Calculated properties

DFT-HSE06 gives the (100) facet of TiCoAl [Cmcm] (t_film = 7.7 Å) a work function Φ of 4.12 eV.
r²SCAN+rVV10 gives the (110) facet of Zr5Ru4Ni [P4/mmm] (t_film = 9.1 Å) a work function Φ of 4.27 eV.
DFT-PBEsol gives the (110) facet of Ta5W4Al [P4/mmm] (t_film = 9.2 Å) a work function Φ of 4.88 eV.
DFT-PBEsol gives a (100)-oriented film of Ti2Pt2In (approximately 7 Å thick, indexed in the ordered unit cell, with Cu on the outermost Pt sites) a work function Φ of 4.13 eV.
rev-vdW-DF2 gives the (110) surface of Sc4Pd5Ag [P4/mmm] (4.7 Å film) a work function Φ of 3.82 eV.
DFT-r2SCAN gives the (110) facet of Zr8N3O2 [C2/m] (t_film = 5.5 Å) a work function Φ of 3.19 eV.
BEEF-vdW gives the (100) facet of IrIn5 [I4/mcm] (t_film = 7.1 Å) a work function Φ of 4.17 eV.
DFT-HSE06 gives the (110) facet of MgSc2Co [P4/mmm] (t_film = 6.6 Å) (remark: doubtful) a work function Φ of 3.61 eV.
DFT (LDA) predicts that the (100) facet of LaRuSn3 [I4mm] (t_film = 4.7 Å) has a work function Φ of 4.09 eV.
HISS predicts that the (110) facet of MgCo5Ga4 [P4/mmm] (t_film = 8.1 Å) (remark: doubtful) has a work function Φ of 4.16 eV.
DFT-r2SCAN predicts that the (100) facet of Ta6WMo [I4/mmm] (t_film = 11.4 Å) has a work function Φ of 4.80 eV.
optB88-vdW predicts that the (110) surface of HfAgCuIn [F-43m] (13.8 Å film) (remark: doubtful: the cells may differ in a second way, such as a distortion that only some of them made, so their differences needn't come from the stated change) has a work function Φ of 4.49 eV.
BEEF-vdW predicts that the (001) facet of VSn [I4/mmm] (t_film = 14.8 Å) has a work function Φ of 4.51 eV.
DFT-HSE06 gives the (110) facet of ZrV4Ru5 [P4/mmm] (t_film = 8.4 Å) a work function Φ of 4.66 eV.
TM predicts that the (001) facet of Zr4Al [I4/m] (t_film = 6.4 Å) has a work function Φ of 3.69 eV.
DFT-PBEsol predicts that a (10-10) film of GdPdAl (about 12 Å thick, with Y for the outermost Gd) has a work function Φ of 3.08 eV.
HISS predicts that the (110) facet of Co2ZnGe [P4/mmm] (t_film = 10.0 Å) has a work function Φ of 4.69 eV.
vdW-DF3-opt1 predicts that the (110) facet of Hf2Ru [P4/mmm] (t_film = 4.5 Å) has a work function Φ of 4.10 eV.
DFT-HSE06 gives a (100)-oriented film of La2Rh2Pd (approximately 9 Å thick, indexed in the ordered unit cell, with Lu on the outermost La sites) a work function Φ of 3.60 eV.
DFT-PBEsol predicts that the (11-20) facet of B2NP [R3m] (t_film = 4.4 Å) has a work function Φ of 5.42 eV.
HISS predicts that the (11-20) facet of LaRu [P6_3/mmc] (t_film = 9.7 Å) has a work function Φ of 2.76 eV.
r²SCAN+rVV10 predicts that the (11-20) facet of Mg2Ni3In [P6_3/mmc] (t_film = 7.6 Å) has a work function Φ of 3.90 eV.
DFT-r2SCAN gives a (101)-oriented film of ZrRh5Al4 (approximately 9 Å thick, indexed in the ordered unit cell, with Mg on the outermost Al sites) a work function Φ of 3.66 eV.
DFT-PBEsol gives the (11-20) surface of InAuSb2 [P3m1] (8.6 Å film) (remark: doubtful) a work function Φ of 4.35 eV.